1. HgZnSiSe4 (I-4): r2SCAN+rVV10 shear modulus 19 GPa, Young's modulus 48 GPa
2. LiNiO2 (C2/m): r2SCAN+U shear modulus 83 GPa, Young's modulus 207 GPa
3. Mg7NiO8 (P4/nmm): r2SCAN+U shear modulus 131 GPa, Young's modulus 313 GPa
4. Ga3AlO6 (R3): DFT-r2SCAN shear modulus 116 GPa, Young's modulus 299 GPa
5. PdCu2Te (I4/mmm): DFT-r2SCAN shear modulus 18 GPa, Young's modulus 44 GPa
6. rhombohedral Zr4N4SeBr2 (R-3m, rhombohedral): r2SCAN+D4 shear modulus 30 GPa, Young's modulus 78 GPa
7. KNb3C2S2 (P63/mmc): DFT-r2SCAN shear modulus 70 GPa, Young's modulus 178 GPa
8. orthorhombic Mo2ThO6 (Pnma, orthorhombic): r2SCAN+U shear modulus 80 GPa, Young's modulus 210 GPa
9. ThCr2Si2-type Co2RbSe2: DFT-r2SCAN shear modulus 26 GPa, Young's modulus 65 GPa
10. monoclinic Cd2SiTe2Se2 (C2, monoclinic): r2SCAN+rVV10 shear modulus 17 GPa, Young's modulus 44 GPa
11. monoclinic FeGeO4H (Pm, monoclinic): r2SCAN+U shear modulus 115 GPa, Young's modulus 284 GPa
12. monoclinic GeIrS (P21/c, monoclinic): r2SCAN+rVV10 shear modulus 110 GPa, Young's modulus 272 GPa
13. trigonal In4LiSe5 (P-3m1, trigonal): DFT-r2SCAN shear modulus 12 GPa, Young's modulus 29 GPa
14. cubic Nb2OF4 (Im-3m, cubic): DFT-r2SCAN shear modulus 37 GPa, Young's modulus 101 GPa
15. tetragonal Tb4Na5Si4O16F (I-4, tetragonal): DFT-r2SCAN shear modulus 54 GPa, Young's modulus 141 GPa
16. trigonal InCdCsSb2 (P3m1, trigonal): r2SCAN+rVV10 shear modulus 14.1 GPa, Young's modulus 36.4 GPa
17. cubic MoTi2Zr3N (Fd-3m, cubic): DFT-r2SCAN shear modulus 59 GPa, Young's modulus 157 GPa
18. monoclinic trisilicon tetranitride (P2/m, monoclinic): DFT-r2SCAN shear modulus 95 GPa, Young's modulus 241 GPa [expt.: Si3N4 (P63/m): Young's modulus = 320 GPa (ceramic, 298 K, hot-pressed, density 3.12 g/cm3); Si3N4 (phase not stated): shear modulus = 123 GPa (isotropic average)]
19. rhombohedral InSc2TlTe3Se (R3m, rhombohedral): DFT-r2SCAN shear modulus 24 GPa, Young's modulus 59 GPa
20. monoclinic Ta3TiCu2O11 (Cc, monoclinic): r2SCAN+U shear modulus 71 GPa, Young's modulus 190 GPa
21. tetragonal AlBAs2 (I-42d, tetragonal): DFT-r2SCAN shear modulus 72 GPa, Young's modulus 174 GPa
22. wurtzite-stannite CdCu2SiSe4: DFT-r2SCAN shear modulus 26 GPa, Young's modulus 68 GPa
23. triclinic MoO3·H2O (P1, triclinic): r2SCAN+rVV10 shear modulus 21 GPa, Young's modulus 53 GPa
24. monoclinic ZnCu2SiSe2S2 (C2, monoclinic): DFT-r2SCAN shear modulus 35 GPa, Young's modulus 91 GPa